Calculated properties

Compound & Symmetry & System & Theory & Remark & Result \\
\hline
one Ta atom on free-standing pristine monolayer 1H-WSe2 & - & - & RPBE on r2SCAN+rVV10 geometries & not checked against measurements; the highest hop lies on one face, not in the crossing; assumes that the spin changes freely; a lower state that displaces an atom of the sheet isn't counted & permeation barrier across the sheet, referenced to the lowest-energy site 1.08 eV \\
zinc blende ZnO with uncompensated vacancies on 6.25% of the O sites & - & fully relaxed Zn48O45 supercell & r2SCAN+rVV10 & - & average QTAIM atomic charge of Zn 1.20 e; average QTAIM atomic charge of O -1.28 e \\
the gas-phase ion-pair formation e⁻ + CoCl(CO) → Co(CO)⁺ + Cl⁻ + e⁻ & - & - & ωB97M-V//ωB97X-D3(BJ) & not checked against measurements & thermochemical reaction threshold ΔE(0 K) 7.75 eV \\
diamond cubic silicon & Fd-3m, no. 227 & substitutional platinum dopant, net spin moment: 1 μB for charge +1, 0 μB for charge 0 & HISS & the spin is unsure; such values missed their lab check & vertical transition energy for radiative electron capture, initial charge state +1 0.78 eV; Franck-Condon photoionization energy for electron release from charge 0 1.15 eV; vertical emission energy for radiative hole capture at charge state 0 0.27 eV; Franck-Condon photoionization energy for hole release from charge +1 0.64 eV \\
the reaction Rh(CH2CHCH2)3(g) + 3/2 CH3OH(g) → Rh(s) + 3/2 HCHO(g) + 9/2 C2H2(g) + 9/2 H2(g) & - & - & r2SCAN+rVV10//rev-vdW-DF2 & this method missed its lab check, putting depositions too far uphill & electronic energy of reaction 12.60 eV; Gibbs free energy of reaction at 200 °C and 1 bar partial pressure of each gas 5.76 eV; Gibbs free energy of reaction at 300 °C and 1 bar partial pressure of each gas 4.62 eV; Gibbs free energy of reaction at 400 °C and 1 bar partial pressure of each gas 3.46 eV \\
gas-phase reaction BiH3 + NH3 → BiH2(NH2) + H2 & - & - & ωB97M(2)//PBE0-D3(BJ) & not checked against measurements & ΔrH(298 K) 44.1 kJ/mol \\
gas-phase reaction SiI3OCH(CH3)2 → CH3CHCH2 + SiI3OH & - & - & PBE0-D3(BJ) & not checked against measurements & heat of reaction, ΔH, at 298 K 80.6 kJ/mol; molar reaction entropy at 298 K, 1 bar 192 J/(mol K) \\
gas-phase electron-impact dissociative ionization HfF3Cl + e⁻ → F⁺ + HfF2Cl + 2e⁻ & - & - & r2SCAN-D4//ωB97X-D3(BJ) & not checked against measurements & thermochemical reaction threshold ΔE(0 K) 24.42 eV \\
coincidence interface of Ir(111) with Ti-terminated TiN(111) & - & lattices matched 16:13 by surface cells, in-plane rotation 13.9°, TiN lattice strained to fit by 0.8% and 0.8% & PBEsol & the same calculation in r2SCAN missed its lab check; an idealized interface & adhesion work 5.89 J/m2 \\
the aqueous cleavage of the Si-N bond of Si(NH2)3-NH2 (a cluster model of silicon nitride) by two HF & - & 3 further explicit waters, etchant at 1 mol/L, its parts already together, associative path & ωB97M-V/SMD//B3LYP-D4 & this method missed its lab check & relative Gibbs energy of the pre-reactive complex (25 °C, separated reactants as zero) -16.8 kJ/mol; free energy of the Si–F bond-forming transition state TS1 relative to the isolated reactants at 25 °C -2.4 kJ/mol; free-energy difference at 25 °C (first intermediate, an adduct, minus separated reactants) -51.7 kJ/mol; Gibbs energy ΔG at 25 °C of transition state 2 (2 hydrogen transfers) referenced to infinitely separated reactants -46.8 kJ/mol; Gibbs free energy change from the separated reactants to the second intermediate, an adduct, at 25 °C -88.9 kJ/mol; Gibbs free energy of TS3 (Si-N bond cleavage) relative to the separated reactants at 25 °C -48.5 kJ/mol \\
the reaction Al(EtCp)* → Al* + (EtCp)* on Al/Ir-terminated IrAl(110) & - & - & harmonic transition-state theory on r2SCAN+rVV10//rev-vdW-DF2 & the same calculation in rev-vdW-DF2 missed its lab check on barriers; the saddle has no imaginary mode on a rigid slab & log10 of the forward rate constant in s⁻¹ at 200 °C -1.4; log10 of the forward rate constant in s⁻¹ at 300 °C 1.0; log10 of the forward rate constant in s⁻¹ at 400 °C 2.6; log10 k_b (s⁻¹ per site, unit coverages) at 300 °C 6.3; log10 of the reactive sticking coefficient at 300 °C 0.0 \\
CuAl2 & I4/mcm & free-standing 1.48 nm diameter [110] nanowire, 102 atoms per repeat, as Al68Cu34 & PBEsol on rescaled r2SCAN geometries & this method missed its lab check on elements' work functions & work function Φ 4.29 eV \\
amorphous In-Ga-Zn-O (In:Ga:Zn = 4:2:3) & - & O atom (bonded to 3 In and 1 Zn; 2.70 Å from the defect) at an O vacancy holding one H (charge -1; as H on metal; the missing O was bonded to 2 In and 1 Zn; nearest metals In at 1.7 Å, In at 2.1 Å, Zn at 2.1 Å, In at 3.4 Å and In at 3.5 Å) & LAK on r2SCAN geometries & such values missed their lab check; a learned potential made the glass; metals trap two of the electrons, and in HSE06 such forms are almost never as stable as charge +1 & ¹⁷O quadrupolar coupling constant C_Q 1.69 MHz \\
wurtzite Zn0.67Mg0.33O with Sn on 4.17% of the cation sites and compensating vacancies on 4.17% of the cation sites & - & stress-free, one quasi-random Zn28Mg16Sn2O48 cell & r2SCAN+rVV10 & - & average QTAIM atomic charge of Zn 1.28 e; average QTAIM atomic charge of Mg 1.74 e; average QTAIM atomic charge of Sn 2.44 e; average QTAIM atomic charge of O -1.43 e \\
gas-phase reaction ZnCl → Zn + Cl & - & - & ωB97M-V//PBE0-D3(BJ) & - & DH_298 (bond dissociation enthalpy) 210.5 kJ/mol; reaction free energy at 298 K and 1 bar 186 kJ/mol; reaction free energy at 500 K and 1 bar 169 kJ/mol; reaction free energy at 700 K and 1 bar 152 kJ/mol \\
extra Mo atom in amorphous phosphosilicate with eight Si per P & - & average of the lowest-energy sites of the cells & r²SCAN & not checked against measurements; the glass is a bond-switching model & E(3+/2+) - E_VBM 0.65 eV; E(2+/+) - E_VBM 2.20 eV; E(+/0) - E_VBM 2.34 eV \\